Relaxed structures from a DFT study of Ge on As's site at the As core of the 90° Shockley partial in BAs (F-43m)

They can include metastable forms and reference structures, such as a clean host or a free molecule. Learned potentials proposed many of the starting structures, and made any amorphous part.

The defect in the dipole's cell (As287B288Ge, charge -1), relaxed in r2SCAN:
576
Lattice="16.5858 -16.6472 0.0114 18.557 16.6472 -0.0169 0 0 13.5337" pbc="T T T"
As 17.328 -14.206 0.023
B 19.24 -13.497 0.023
As 13.286 -11.444 0.017
As 19.153 -11.425 0.016
B 15.238 -10.739 0.018
B 21.07 -10.705 0.011
As 9.282 -8.679 0.017
As 15.204 -8.657 0.014
As 21.041 -8.652 0.008
B 17.162 -7.966 0.013
As 17.181 -5.89 0.012
As 22.987 -5.921 0.003
B 24.926 -5.262 0.02
B 7.257 -5.17 0.01
B 13.265 -5.175 0.008
B 19.144 -5.203 0.009
As 24.975 -3.214 0.03
As 30.637 -3.216 0.001
As 7.19 -3.078 0.002
As 13.343 -3.088 0.009
As 19.227 -3.129 0.01
B 3.214 -2.429 0.024
B 15.357 -2.415 0.009
B 21.198 -2.45 0.001
As 15.575 -0.34 0.023
B 0.987 0.353 0.033
B 17.559 0.351 0.005
As 17.793 2.423 0.009
As 29.993 2.367 0.017
As 6.492 2.488 0.005
As 12.064 2.554 0.024
B 25.828 3.015 0.032
B 19.783 3.117 0.007
B 31.933 3.124 0.01
B 14.001 3.178 0.009
As 25.849 5.132 0.016
As 14.076 5.228 0.009
As 19.889 5.193 0.007
B 27.84 5.845 0.005
B 16.02 5.904 0.006
B 21.873 5.875 0.009
As 10.251 7.979 -0.007
As 16.052 7.965 0.006
As 21.905 7.961 0.007
B 12.191 8.64 0.015
B 17.993 8.661 0.003
B 23.875 8.656 0.011
As 12.181 10.68 0.032
As 17.975 10.732 0.002
As 23.859 10.752 0.003
B 14.103 11.38 -0.004
B 19.913 11.433 0.001
As 19.837 13.509 0.001
B 15.939 14.182 -0.007
B 26.903 -2.586 0.103
As 2.989 -0.338 0.065
B 6.743 0.393 0.077
B 11.605 0.57 0.297
Ge 27.182 -0.579 0.401
B 9.952 0.565 0.991
As 29.441 -0.543 1.549
As 9.328 2.541 1.525
B 10.281 -5.124 1.649
As 10.305 -3.006 1.589
B 7.363 5.968 1.643
As 14.407 -14.217 1.71
B 16.333 -13.502 1.713
As 16.237 -11.43 1.708
As 22.041 -11.398 1.693
B 12.255 -10.784 1.707
B 18.173 -10.732 1.706
As 12.237 -8.672 1.699
As 18.138 -8.66 1.703
As 23.932 -8.65 1.678
B 8.291 -7.963 1.709
B 14.212 -7.969 1.706
B 20.08 -7.963 1.701
B 25.874 -8.002 1.696
As 25.875 -5.974 1.704
As 14.231 -5.875 1.706
As 20.097 -5.898 1.701
As 8.291 -5.838 1.697
B 16.214 -5.194 1.705
B 22.046 -5.219 1.696
As 22.117 -3.151 1.698
As 4.243 -3.102 1.718
As 16.296 -3.114 1.708
B 29.7 -2.572 1.702
B 24.067 -2.489 1.711
B 6.199 -2.365 1.729
B 12.388 -2.353 1.682
B 18.286 -2.427 1.7
As 18.482 -0.353 1.692
As 24.243 -0.403 1.689
B 20.483 0.34 1.669
B 33.23 0.344 1.685
B 14.695 0.365 1.726
As 14.9 2.441 1.703
As 20.745 2.409 1.691
As 3.641 2.454 1.707
B 28.864 2.977 1.705
B 16.863 3.126 1.702
B 22.782 3.074 1.692
B 5.518 3.194 1.688
B 11.178 3.307 1.684
As 28.827 5.115 1.696
As 16.964 5.198 1.698
As 22.859 5.166 1.697
As 11.204 5.31 1.693
B 24.86 5.835 1.717
B 13.142 5.937 1.698
B 18.927 5.891 1.697
As 13.159 7.973 1.705
As 18.965 7.967 1.696
As 24.877 7.955 1.703
B 15.089 8.659 1.698
B 20.924 8.663 1.696
As 15.071 10.714 1.697
As 20.909 10.747 1.695
B 16.992 11.421 1.693
B 22.863 11.457 1.696
As 16.917 13.489 1.687
B 18.828 14.2 1.691
As 18.615 16.291 1.697
B 27.804 -5.317 1.758
As 27.798 -3.288 1.785
As 12.73 -0.282 1.768
B 3.965 0.375 1.768
As 26.73 2.312 1.78
As 6.034 -0.266 1.867
B 26.19 0.292 1.944
As 9.847 -0.237 3.027
B 8.35 3.278 3.248
B 9.405 -2.298 3.29
B 23.297 0.301 3.348
B 30.25 0.295 3.3
As 8.331 5.3 3.313
As 17.333 -14.205 3.404
B 19.242 -13.492 3.406
As 13.282 -11.451 3.397
As 19.153 -11.426 3.398
B 15.236 -10.744 3.398
B 21.072 -10.721 3.391
As 9.28 -8.682 3.399
As 15.204 -8.662 3.396
As 21.039 -8.665 3.39
B 11.251 -7.953 3.386
B 17.162 -7.97 3.394
B 22.97 -7.981 3.376
As 17.182 -5.894 3.394
As 22.974 -5.941 3.386
As 11.258 -5.834 3.369
B 24.915 -5.315 3.39
B 13.253 -5.159 3.398
B 19.143 -5.203 3.391
B 7.309 -5.109 3.398
As 24.931 -3.295 3.395
As 30.64 -3.208 3.403
As 13.311 -3.063 3.407
As 19.224 -3.131 3.39
As 7.297 -2.972 3.392
B 3.197 -2.433 3.401
B 15.341 -2.408 3.404
B 21.187 -2.447 3.386
As 21.349 -0.371 3.374
As 32.278 -0.379 3.351
As 2.971 -0.341 3.415
As 15.554 -0.334 3.44
B 0.995 0.355 3.391
B 11.79 0.396 3.442
B 17.564 0.352 3.409
As 17.798 2.424 3.393
As 23.716 2.362 3.415
As 29.967 2.374 3.373
As 12.026 2.482 3.372
As 6.47 2.557 3.394
B 13.976 3.143 3.392
B 19.791 3.115 3.386
B 31.924 3.115 3.377
As 25.842 5.133 3.437
As 14.063 5.209 3.389
As 19.894 5.194 3.387
B 27.84 5.839 3.396
B 16.012 5.891 3.389
B 21.879 5.878 3.387
B 10.251 5.97 3.377
As 10.252 7.994 3.387
As 16.047 7.956 3.387
As 21.914 7.971 3.386
B 12.196 8.639 3.402
B 17.989 8.655 3.387
B 23.89 8.674 3.39
As 12.189 10.67 3.42
As 17.971 10.727 3.384
As 23.886 10.786 3.384
B 14.103 11.385 3.397
B 19.907 11.428 3.384
As 19.828 13.503 3.381
B 15.938 14.182 3.379
B 26.826 -2.591 3.5
B 25.815 3.019 3.476
B 6.925 0.562 3.694
As 26.512 -0.584 3.797
B 8.57 0.557 4.401
As 24.23 -0.562 4.931
As 9.189 2.522 4.926
As 10.292 -3.005 5.04
As 29.482 -0.411 5.046
B 33.229 0.343 5.046
B 7.371 5.955 5.03
As 14.394 -14.22 5.089
B 16.327 -13.508 5.094
As 16.233 -11.434 5.091
As 22.039 -11.389 5.091
B 12.281 -10.75 5.088
B 18.17 -10.736 5.09
As 12.253 -8.655 5.079
As 18.134 -8.665 5.087
As 23.937 -8.652 5.065
B 8.289 -7.966 5.091
B 14.221 -7.96 5.085
B 20.074 -7.972 5.082
B 25.874 -7.985 5.087
As 25.874 -5.955 5.095
As 14.239 -5.873 5.084
As 20.088 -5.912 5.083
As 8.29 -5.844 5.086
B 27.809 -5.304 5.122
B 16.22 -5.194 5.085
B 22.031 -5.241 5.077
B 10.275 -5.125 5.066
As 22.083 -3.192 5.078
As 4.223 -3.121 5.085
As 16.306 -3.117 5.086
B 24.022 -2.577 5.073
B 29.662 -2.507 5.085
B 6.158 -2.369 5.082
B 18.293 -2.426 5.083
B 12.339 -2.347 5.12
As 18.492 -0.352 5.092
B 20.47 0.346 5.073
B 3.846 0.371 5.12
B 14.579 0.371 5.145
As 14.885 2.44 5.091
As 20.73 2.417 5.084
As 3.638 2.46 5.088
B 16.859 3.121 5.083
B 22.749 3.097 5.083
B 28.956 3.083 5.093
B 5.522 3.214 5.091
B 11.128 3.177 5.059
As 11.176 5.236 5.063
As 16.963 5.196 5.081
As 22.848 5.181 5.085
As 28.879 5.172 5.082
B 13.121 5.901 5.082
B 18.927 5.887 5.079
B 24.845 5.861 5.102
As 13.147 7.95 5.088
As 18.964 7.963 5.078
As 24.871 7.967 5.088
B 15.085 8.638 5.08
B 20.922 8.656 5.078
As 15.074 10.693 5.078
As 20.905 10.739 5.075
B 16.992 11.417 5.076
B 22.856 11.444 5.075
As 16.923 13.49 5.07
B 18.837 14.2 5.074
As 18.634 16.293 5.064
As 27.797 -3.271 5.154
As 5.799 -0.286 5.172
As 12.498 -0.259 5.241
As 26.987 2.347 5.162
B 27.529 0.303 5.32
As 8.676 -0.266 6.405
B 9.136 -2.328 6.664
As 21.428 -0.378 6.731
As 32.357 -0.376 6.747
B 23.476 0.302 6.7
B 30.413 0.301 6.712
As 23.753 2.37 6.745
B 8.347 3.257 6.66
As 8.323 5.284 6.716
As 17.33 -14.205 6.789
B 19.242 -13.496 6.79
As 13.287 -11.443 6.783
As 19.154 -11.424 6.783
B 15.239 -10.739 6.785
B 21.071 -10.703 6.778
As 9.282 -8.679 6.784
As 15.204 -8.656 6.78
As 21.042 -8.65 6.775
B 11.256 -7.963 6.768
B 17.162 -7.966 6.78
B 22.979 -7.964 6.76
As 11.272 -5.855 6.751
As 17.181 -5.89 6.779
As 22.989 -5.916 6.77
B 24.934 -5.259 6.786
B 7.257 -5.169 6.777
B 13.265 -5.175 6.775
B 19.144 -5.203 6.776
As 24.966 -3.207 6.796
As 30.641 -3.223 6.761
As 7.19 -3.077 6.769
As 13.343 -3.088 6.776
As 19.226 -3.129 6.777
B 3.215 -2.429 6.791
B 15.357 -2.415 6.776
B 21.197 -2.449 6.768
As 2.991 -0.338 6.833
As 15.574 -0.34 6.79
B 0.992 0.354 6.8
B 6.744 0.394 6.844
B 17.558 0.351 6.772
As 17.792 2.423 6.777
As 29.998 2.373 6.782
As 6.492 2.488 6.772
As 12.064 2.554 6.79
B 25.826 3.013 6.801
B 19.782 3.117 6.774
B 31.939 3.126 6.776
B 14.001 3.177 6.776
As 25.848 5.133 6.783
As 14.077 5.227 6.776
As 19.889 5.193 6.774
B 27.841 5.844 6.771
B 10.25 5.948 6.752
B 16.02 5.903 6.773
B 21.872 5.876 6.776
As 10.252 7.978 6.76
As 16.052 7.964 6.773
As 21.905 7.962 6.774
B 12.191 8.639 6.781
B 17.994 8.66 6.77
B 23.874 8.657 6.778
As 12.182 10.678 6.797
As 17.976 10.731 6.768
As 23.858 10.753 6.77
B 14.105 11.375 6.763
B 19.913 11.432 6.768
As 19.838 13.509 6.768
B 15.942 14.179 6.76
B 26.91 -2.583 6.874
B 11.605 0.57 7.064
As 27.214 -0.587 7.174
B 9.952 0.565 7.758
As 29.491 -0.555 8.312
As 9.328 2.541 8.292
As 23.933 -8.649 8.445
B 10.281 -5.124 8.416
As 10.305 -3.006 8.356
B 12.388 -2.353 8.449
As 24.237 -0.408 8.447
B 20.482 0.34 8.436
B 7.364 5.968 8.409
As 14.409 -14.216 8.477
B 16.335 -13.502 8.48
As 16.238 -11.429 8.475
As 22.042 -11.397 8.46
B 12.257 -10.783 8.474
B 18.174 -10.731 8.473
As 12.237 -8.672 8.466
As 18.139 -8.66 8.47
B 8.291 -7.963 8.476
B 14.213 -7.969 8.473
B 20.08 -7.962 8.468
B 25.876 -8.002 8.462
As 25.875 -5.974 8.472
As 14.231 -5.875 8.473
As 20.097 -5.898 8.467
As 8.291 -5.838 8.464
B 27.806 -5.319 8.521
B 16.214 -5.194 8.472
B 22.046 -5.219 8.464
As 22.114 -3.152 8.465
As 4.244 -3.102 8.485
As 16.296 -3.114 8.475
B 29.703 -2.581 8.464
B 24.066 -2.492 8.481
B 6.2 -2.365 8.496
B 18.285 -2.427 8.468
As 18.481 -0.353 8.46
As 12.729 -0.283 8.535
B 33.233 0.345 8.45
B 3.967 0.376 8.535
B 14.695 0.365 8.493
As 26.738 2.311 8.542
As 14.899 2.441 8.47
As 20.744 2.41 8.458
As 3.642 2.454 8.474
B 28.873 2.979 8.471
B 16.862 3.126 8.469
B 22.781 3.074 8.46
B 5.518 3.195 8.455
B 11.178 3.307 8.451
As 28.828 5.118 8.462
As 16.964 5.198 8.465
As 22.858 5.166 8.464
As 11.204 5.31 8.459
B 24.86 5.836 8.483
B 13.142 5.935 8.464
B 18.927 5.891 8.465
As 13.159 7.971 8.471
As 18.965 7.967 8.463
As 24.877 7.956 8.469
B 15.09 8.658 8.465
B 20.924 8.663 8.463
As 15.072 10.713 8.465
As 20.909 10.746 8.462
B 16.993 11.419 8.46
B 22.863 11.458 8.463
As 16.919 13.487 8.454
B 18.829 14.199 8.457
As 18.619 16.291 8.463
As 27.799 -3.29 8.567
As 6.035 -0.266 8.634
B 26.191 0.277 8.705
As 9.847 -0.237 9.794
B 8.35 3.278 10.015
B 22.97 -7.981 10.143
As 11.258 -5.834 10.136
B 9.405 -2.298 10.057
As 21.353 -0.37 10.139
As 32.281 -0.383 10.11
B 23.305 0.301 10.114
B 30.245 0.306 10.088
As 29.968 2.38 10.145
As 12.026 2.482 10.139
B 31.926 3.116 10.144
As 8.331 5.3 10.079
B 10.251 5.97 10.143
As 19.828 13.503 10.148
B 15.938 14.181 10.144
As 17.333 -14.205 10.171
B 19.243 -13.491 10.173
As 13.282 -11.45 10.164
As 19.153 -11.426 10.165
B 15.237 -10.744 10.165
B 21.072 -10.721 10.158
As 9.28 -8.682 10.165
As 15.204 -8.662 10.163
As 21.039 -8.665 10.157
B 11.251 -7.953 10.154
B 17.162 -7.97 10.161
As 17.182 -5.894 10.161
As 22.974 -5.942 10.154
B 24.916 -5.316 10.158
B 13.253 -5.159 10.165
B 19.143 -5.203 10.159
B 7.309 -5.109 10.165
As 24.931 -3.296 10.165
As 30.638 -3.206 10.179
As 13.311 -3.063 10.174
As 19.225 -3.131 10.157
As 7.297 -2.973 10.159
B 3.197 -2.433 10.168
B 15.341 -2.408 10.171
B 21.188 -2.447 10.154
As 2.972 -0.34 10.181
As 15.554 -0.334 10.207
B 0.997 0.356 10.158
B 11.79 0.396 10.209
B 17.565 0.352 10.177
As 17.798 2.424 10.16
As 23.717 2.362 10.181
As 6.47 2.557 10.161
B 25.819 3.014 10.244
B 13.976 3.143 10.159
B 19.791 3.115 10.153
As 25.842 5.129 10.198
As 14.063 5.209 10.156
As 19.894 5.194 10.154
B 27.84 5.838 10.163
B 16.012 5.891 10.156
B 21.88 5.878 10.154
As 10.252 7.994 10.155
As 16.047 7.956 10.155
As 21.914 7.971 10.153
B 12.196 8.637 10.166
B 17.989 8.655 10.155
B 23.89 8.674 10.157
As 12.189 10.668 10.187
As 17.971 10.727 10.152
As 23.886 10.786 10.151
B 14.102 11.385 10.163
B 19.907 11.428 10.151
B 26.829 -2.592 10.277
B 6.925 0.562 10.461
As 26.524 -0.584 10.58
B 8.57 0.557 11.169
As 24.234 -0.568 11.697
As 9.189 2.522 11.693
As 12.253 -8.654 11.846
As 23.937 -8.653 11.832
B 20.074 -7.973 11.849
As 20.087 -5.912 11.85
B 22.031 -5.243 11.845
B 10.275 -5.125 11.833
As 22.085 -3.192 11.845
As 10.292 -3.006 11.807
B 24.024 -2.582 11.845
B 6.158 -2.369 11.849
As 29.469 -0.404 11.823
B 20.475 0.345 11.84
B 33.225 0.344 11.816
B 16.859 3.121 11.85
B 11.128 3.178 11.826
As 11.176 5.237 11.83
As 16.963 5.196 11.848
B 13.121 5.901 11.848
B 18.927 5.887 11.846
B 7.371 5.955 11.797
As 18.964 7.963 11.845
B 15.084 8.64 11.846
B 20.922 8.656 11.845
As 15.072 10.696 11.846
As 20.905 10.739 11.842
B 16.991 11.418 11.842
B 22.856 11.444 11.842
As 16.921 13.491 11.839
B 18.836 14.2 11.839
As 18.632 16.292 11.826
As 14.393 -14.22 11.857
B 16.326 -13.508 11.861
As 16.232 -11.434 11.859
As 22.038 -11.389 11.858
B 12.281 -10.749 11.856
B 18.17 -10.736 11.857
As 18.134 -8.666 11.854
B 8.289 -7.967 11.858
B 14.222 -7.96 11.852
B 25.873 -7.986 11.854
As 25.874 -5.956 11.864
As 14.239 -5.873 11.85
As 8.29 -5.845 11.853
B 27.811 -5.306 11.885
B 16.22 -5.194 11.852
As 27.794 -3.278 11.933
As 4.223 -3.121 11.852
As 16.306 -3.117 11.853
B 29.654 -2.502 11.856
B 18.294 -2.426 11.85
B 12.339 -2.347 11.887
As 18.495 -0.352 11.859
As 5.798 -0.286 11.939
B 3.845 0.371 11.887
B 14.579 0.372 11.912
As 26.987 2.348 11.923
As 14.885 2.44 11.858
As 20.732 2.417 11.85
As 3.637 2.46 11.855
B 22.751 3.096 11.852
B 28.953 3.087 11.863
B 5.522 3.214 11.857
As 22.849 5.18 11.851
As 28.88 5.173 11.85
B 24.847 5.858 11.868
As 13.147 7.951 11.855
As 24.872 7.965 11.853
As 12.498 -0.259 12.008
B 27.527 0.318 12.089
As 8.676 -0.266 13.172
B 9.136 -2.328 13.431
B 8.347 3.257 13.427
B 11.256 -7.963 13.536
B 22.975 -7.966 13.527
As 11.272 -5.855 13.518
As 21.434 -0.379 13.498
As 32.35 -0.374 13.514
B 23.485 0.302 13.47
B 30.414 0.294 13.491
As 23.757 2.37 13.512
As 8.323 5.284 13.483
B 10.25 5.948 13.519
